Task: estimate the r2SCAN+rVV10 result for the B2 PrMg(110)/rock-salt NaI(110) interface.
Answer: shortest film–substrate distance 3.33 angstrom and interface dipole 0.80 eV